{"formula": "adsorbate-free (111) surface of CoSi2 with Si/Co/Si as its top three atomic layers", "case": "surface Co atom (bonded to 7 Si, and to Si of the adsorbate; 0.5 Å below the adsorbate-free surface's top heavy atom) beside reacted SiH2I2 (split into SiH2 (on Co and Si) and 2 × I (on Co and Si)), adsorbate coverage of 0.91 per nm²", "xc": "PBEsol ΔSCF on r²SCAN+rVV10 geometries", "remark": "its lab check passed, but had no case like this; its calibration, in a metal, may not carry over; other products may be lower", "binding energy Eb of the cobalt 2p3/2 level with respect to the Fermi energy after calibration to one experimental line [eV]": 778.60}
{"formula": "bare Co(0001)", "case": "surface Co atom (bonded to 9 Co, and to 2 C and Ru of the adsorbate; level with the adsorbate-free surface's top heavy atom) beside the adsorbed product of the step Ru(dmbd)(CO)3 → Ru(dmbd)(CO)2* + CO* (dmbd = 2,3-dimethylbutadiene), coverage 1.19 per nm²", "xc": "r²SCAN ΔSCF on r²SCAN+rVV10 geometries", "remark": "its lab check passed, but had no case like this; its calibration, in a metal, may not carry over; the product may have lower forms; about the mean of a spin-split line", "binding energy Eb of the cobalt 2p3/2 level with respect to the Fermi energy after calibration to one experimental line [eV]": 778.33}
{"formula": "bare NiAl(110)", "case": "Co atom (bonded to 7 C, and to Al of the surface) of intact adsorbed CoCp(CO)2, coverage 1.08 per nm²", "xc": "r²SCAN ΔSCF on r²SCAN+rVV10 geometries", "remark": "its lab check passed, but had no case like this; its calibration, in a metal, may not carry over; less sure for a transition metal in a compound", "binding energy Eb of the cobalt 2p3/2 level with respect to the Fermi energy after calibration to one experimental line [eV]": 779.05}